When CsO9W3 [P6/mmm, #191] (+1% uniaxial strain along [0001]) is calculated with PBEsol, the mean transverse strain is -0.078 %.

We ran r2SCAN on Sb2SrZn2 [P-3m1, #164] (-3% uniaxial strain along [11-20]) and found that its mean transverse strain is 0.717 %.